compound & space group & case & theory & remark & result \\
\hline
α-aluminum oxide & - & Be replacing Al, charge +2, spin 3/2, about C3 symmetry, nucleus: Al with 6 O at 1.85 to 1.97 Å, 1.92 Å from the atom with the most spin, mean of 3 alike & PBEsol on HSE06 geometries & the isotropic part lacks core polarization & isotropic ²⁷Al hyperfine coupling a -4.84 MHz; axial ²⁷Al hyperfine coupling b (A∥ = a + 2b) 0.31 MHz \\
TaTiN$_{2}$ & I4$_{1}$/amd & Cd diffusion by exchange with a vacancy, alloy with ordered site occupancy, diffusing atom at a N lattice site, forming a pair with a missing N atom & PBEsol on r2SCAN geometries & the same calculation in r2SCAN missed its lab check; diffusion in real samples may be far faster & activation energy of diffusion with equilibrium vacancies (against N2) 4.35 eV \\
single Re atom on free-standing monolayer 1H-MoSe$_{2}$ with a V_MoSe3 vacancy complex (one Mo and three neighbouring Se, cut from the upper face) & - & - & rev-vdW-DF2 on r2SCAN+rVV10 geometries & the same calculation in r2SCAN+rVV10 missed its lab check & binding energy (at its deepest site, against the free atom, positive if bound) 7.79 eV; energy relative to an adatom on the pristine sheet (at its deepest site) -6.38 eV \\
monoclinic zirconium dioxide & - & As replacing O, on O bonded to 3 Zr at 2.09 Å on average, magnetization 0 μB per cell at charge +3 and 1 μB per cell at charge +2, not the lowest-energy form at charge +3 & r²SCAN & it has rearranged away from the named sites; one charge is never the lowest (negative U); such values missed their lab check & emission width at 0 K (electron capture at charge +3) 0.43 eV \\
Ga$_{2}$O$_{3}$ with an amorphous structure & - & O atom (bonded to 3 Ga; 2.90 Å from the defect) at interstitial H (charge -1; as H on metal; nearest metals Ga at 1.6 Å, Ga at 1.8 Å, Ga at 2.8 Å, Ga at 2.8 Å and Ga at 3.0 Å) & r²SCAN & not checked against measurements; a learned potential made the glass; usually not the lowest form at this charge; includes a lasting rearrangement of the glass; without the cell's charged background, about 0.2 eV higher per unit of positive charge; with the core hole its sign may differ & initial-state O 1s binding-energy shift (relative to its element's mean in the defect-free film) 0.41 eV; initial-state O 1s binding-energy shift (relative to the same atom without the defect) 0.04 eV \\
molybdenum disilicide & I4/mmm & phosphorus trapped by the molybdenum vacancy & RPBE on rescaled r2SCAN geometries & not checked against measurements & log10 of the vacancies per host atom needed to trap half of the P (100 °C) -51.9; log10 of the vacancies per host atom needed to trap half of the P (400 °C) -29.1; log10 of the vacancies per host atom needed to trap half of the P (800 °C) -18.6 \\
amorphous In-Zn mixed oxide with a molar In-to-Zn ratio of 5:1 & - & Zn atom (bonded to 4 O at 1.97 to 2.11 Å), quenched, defect-free, sample ID 5 & LAK on r2SCAN geometries & such values missed their lab check; a learned potential made the glass & quadrupole coupling C_Q of ⁶⁷Zn 24.2 MHz \\
CH$_{3}$CHI/Ru(0001) with 1.3 preadsorbed C6H5C2H5 per nm² & - & 1.59 nm² cell, PhEt: ethylbenzene & r2SCAN+rVV10//rev-vdW-DF2 & the same calculation in rev-vdW-DF2 missed its lab check on clean surfaces; an adsorbed state may be short-lived & formation energy (against CH4(g), HI(g) and H2(g)) 2.05 eV \\